First-principles data

compound; symmetry; theory; result
CaAl2O4; P21/c; r²SCAN; "Λ at κ_cum/κL = 0.5 (r2SCAN phonon BTE, 300 K) 16.5 nm; four-phonon contribution to the total scattering rate of heat-carrying phonons at room temperature (BTE, r2SCAN) 10.1 %; lattice thermal conductivity along the most conductive direction at room temperature (BTE, r2SCAN) 2.95 W/(m K)"
Tb2MgNi2; P4/mbm, #127; vdW-DF-cx; "theoretical density 7.82 g/cm3; energy relative to the most stable decomposition products -1 meV/atom; electronic density of states at the Fermi level N(EF) 0.75 per eV per atom"
Ru2B3; P63/mmc; r²SCAN; phonon-limited resistivity along the most conductive direction at room temperature 4.34 μΩ·cm
Ho4Mn3RuSi4; P-4m2, #115; r²SCAN; enthalpy of formation -0.7 eV atom⁻¹
GaAlSe3; Cc, #9; Boltzmann equation in r2SCAN; "off-diagonal fraction κOD/κL at room temperature (BTE, r2SCAN) 1.07 %; ratio of maximum to minimum directional lattice thermal conductivity at room temperature from the Boltzmann transport equation with the r2SCAN functional 1.40; r2SCAN BTE phonon thermal conductivity κph in the direction of poorest heat conduction at room temperature 5.15 W/(m K); average phonon broadening relative to mode frequency at room temperature from the BTE with the r2SCAN functional 0.91 %; r²SCAN-calculated mean κph at room temperature 6.1 W/(m K)"
Ba3Ga4O9; P-1, #2; HSE06; "calculated Eg (direct) 4.76 eV; calculated Eg^SOC 4.69 eV; theoretical density 5.15 g/cm3; energy relative to the most stable decomposition products -30 meV/atom"
CaCr4C4; I4/m, #87; GGA-PBEsol; "modulus of rigidity (G) 81 GPa; Young's modulus 214 GPa"
V4O7; P-1; r²SCAN; "max. atomic moment 1.28 μB; net magnetization 0.63 T; E(lowest non-FM order) − E(FM) 26 meV per magnetic atom"